Calculated properties

Calculations on the band of the O-H stretch of weakly hydrogen-bonded OH bonded to Si (the lower in wavenumber of 2 such; 3 modes per cell) at the reacting site before the step O-SiMe3* + AlCl3 → O-AlCl2* + SiMe3Cl (earlier: SiMe3(NMe2) binds at O-H and loses NMe2 as HNMe2) on hydroxylated α-cristobalite SiO₂(101) (single silanols, 4.9 OH/nm²) (1.6 nm² surface cell) with r²SCAN+rVV10 (remark: such values missed their lab check in r2SCAN+rVV10) yield a harmonic wavenumber (intensity-weighted mean) of 3692 cm-1 and a harmonic wavenumber with D in place of H of 2689 cm-1. Calculations on 4H-SiC(000-1), with one H on each top C atom, after replacing 9.2 H per nm² by I (0.98 nm² cell) with HSE06//r²SCAN+rVV10 (remark: on the hexagonally stacked one of this polytype's two terraces; r2SCAN+rVV10 missed its lab check on level shifts; this coverage is unstable against its neighbours, or a lower structure was missed) yield a shift of the vacuum level from the unmodified surface (against the potential deep in the slab) of 1.18 eV. With HSE, we obtain for a pair made of an In-on-Ga substitution and a Ga vacancy in β-gallium(III) oxide in C2/m, #12 (charge -1, spin 1, on the Ga site with 4 O at a mean 1.84 Å and the Ga site with 6 O at a mean 2.00 Å, about Cs symmetry, nucleus: In with 6 O at 2.08 to 2.23 Å, part of the defect, 3.51 Å from the atom with the most spin) (remark: the isotropic part lacks core polarization) an isotropic ¹¹⁵In hyperfine coupling a of -0.21 MHz and an axial ¹¹⁵In hyperfine coupling b (A∥ = a + 2b) of 0.17 MHz. Calculations on an ordered monolayer of the thiol C12H26S (R-SH → RS* + ½ H2, R = dodecyl) on bare NiAl(110) (4.33 molecules per nm², 1 per cell) with BEEF-vdW on rev-vdW-DF2 geometries (remark: this kind of calculation missed its lab check; such changes were mostly too negative) yield a change in work function on coating of -1.21 eV. Calculations on a Pd-on-Zr substitution in baddeleyite (zirconium dioxide) (μ_tot(q = -3) = 1 μB, μ_tot(q = -4) = 0 μB) with HISS (remark: it has rearranged away from the named sites; a lower electronic state was found; such values missed their lab check) yield a relaxation energy (charge -3, from the geometry of charge -4) of 2.03 eV and a relaxation energy (charge -4, from the geometry of charge -3) of 1.89 eV. Calculations on the band of the O-H stretch of OH bonded to Ge (one mode per cell) at the reacting site after the step H2O(g) → OH* + H* (at neighbouring atoms of two dimers in one row (bare Ge and bare Ge)) on (2×1) reconstruction of clean Si(001) (2.4 nm² surface cell) with r²SCAN+rVV10 (remark: the product may have lower forms) yield a mean length of the stretching bonds of 0.964 Å and a Cartesian force constant between the bond's two atoms (along the bond) of 49.5 eV/Å². With detailed balance with unit sticking on RPBE//rev-vdW-DF2, we obtain for HF adsorbed on the Al/Ru termination of RuAl(110) (remark: the same calculation in rev-vdW-DF2 missed its lab check on binding energies) a log10 of the desorption rate constant in s⁻¹ (200 °C) of 13.6, a log10 of the desorption rate constant in s⁻¹ (300 °C) of 13.5 and a log10 of the desorption rate constant in s⁻¹ (400 °C) of 13.5. Calculations on a pair made of a Si-on-Hf substitution and Cu at an interstitial site in monoclinic hafnia in P2₁/c, #14 (charge +2, spin 1/2, about C1 symmetry, nucleus: O with 1 Si at 1.84 Å, 1 Cu at 1.91 Å and 2 Hf at 2.40 to 2.42 Å, 1.91 Å from the atom with the most spin) with HSE yield a principal ¹⁷O hyperfine value (smallest in size) of -13.7 MHz, a principal ¹⁷O hyperfine value (middle in size) of -13.8 MHz, a principal ¹⁷O hyperfine value (largest in size) of -66.7 MHz and a core-polarization part of the isotropic ¹⁷O hyperfine coupling of 14.1 MHz. With GGA-PBEsol, we obtain for the band of the B-Cl stretch of Cl bonded to B and two Mo (mixed with the Mo-B stretch of B bonded to two Cl and three Mo; B-Cl stretch of Cl bonded to B and Mo; one mode per cell) at the reacting site after the step BCl3 → BCl2* + Cl* on bare molybdenum (110) substrate (1.1 nm² surface cell) (remark: the product may have lower forms) a mean length of the stretching bonds of 1.911 Å. With HSE06 ΔSCF on r²SCAN+rVV10 geometries, we obtain for a C atom (in C5H5Mg; bonded to H and 2 C, and to N of the surface) of reacted MgCp2 (split into C5H5Mg (on N and Si) and C5H5 (on Si)) on bare (0001) β-Si₃N₄ (surface coverage 0.67 nm⁻²) (remark: its lab check passed, but had no case like this; the surface is metastable, as it has a lower form; other products may be lower) a core-level C 1s binding energy (from the vacuum level of the adsorbate-free surface, calibrated to one measured line) of 291.66 eV. With PBEsol ΔSCF on r²SCAN+rVV10 geometries, we obtain for an N atom (bonded to 3 C and Al) of intact adsorbed AlH3(NMe3) on Ir(111), with a quarter layer of O in fcc hollows (2×2) (coverage 0.98 per nm²) (remark: its lab check passed, but had no case like this; at best metastable, as a reacted form is lower) a core-level N 1s binding energy (from the Fermi level, calibrated to one measured line) of 399.49 eV. With LAK ΔSCF on r²SCAN geometries, we obtain for an O atom (neighbours Ga at 1.82 Å (which has 4 O), Zn at 2.01 Å (4 O), In at 2.28 Å (5 O), In at 2.46 Å (6 O); 3.28 Å from the defect) at an O vacancy (charge +2; the missing O was bonded to 3 In; nearest metals In at 2.3 Å, In at 2.4 Å, In at 2.5 Å, Zn at 3.2 Å and In at 3.4 Å) in amorphous In-Ga-Zn oxide (In:Ga:Zn = 2:1:2) (remark: not checked against measurements; a learned potential made the glass; includes a lasting rearrangement of the glass; without the cell's charged background, about 0.2 eV higher per unit of positive charge) a core-level O 1s binding-energy shift (relative to its element's mean in the defect-free film) of 0.39 eV. With DFT-LDA, we obtain for polar o-Hf₀.₅Zr₀.₅O₂ with 12.5% of the cations replaced by Cr and 3.12% of the O sites left vacant as compensation (zero stress, single Hf₁₄Zr₁₄Cr₄O₆₂ SQS, homogeneous polarization switching via Pbcm, O ions crossing the cation planes) (remark: the same calculation in r2SCAN+rVV10 missed its lab check; real films switch at far lower fields) an intrinsic coercive field from the path's steepest slope (forward) of 18.4 MV/cm and an intrinsic coercive field from the path's steepest slope (backward) of 22.7 MV/cm. With DD-PBE0 on HSE06 geometries, we obtain for a pair made of a C-on-N substitution and a Ge-on-Al substitution in wurtzite aluminum nitride in P6₃mc, #186 (charge -1, spin 1/2, about Cs symmetry, nucleus: Al with 4 N at 1.87 to 1.91 Å, 2.95 Å from the atom with the most spin, mean of 2 alike) (remark: this charge is never the stable one; the isotropic part lacks core polarization) an isotropic ²⁷Al hyperfine coupling a of -9.91 MHz and an axial ²⁷Al hyperfine coupling b (A∥ = a + 2b) of 1.60 MHz. Calculations on a pair made of a Mg-on-Ga substitution and a P vacancy in zinc-blende gallium phosphide in F-43m, #216 (charge -3, spin 1/2, about Cs symmetry, nucleus: P with 4 Ga at 2.35 to 2.45 Å, 2.45 Å from the atom with the most spin, mean of 2 alike) with HSE (remark: the isotropic part lacks core polarization) yield an isotropic ³¹P hyperfine coupling a of 27.4 MHz and an axial ³¹P hyperfine coupling b (A∥ = a + 2b) of 3.79 MHz. With r²SCAN-D4//ωB97X-D3(BJ), we obtain for the gas-phase dissociation PH2(hmds) → PH(hmds) + H (hmds: bis(trimethylsilyl)amido) (remark: not checked against measurements) a bond dissociation energy at 0 K of 3.01 eV.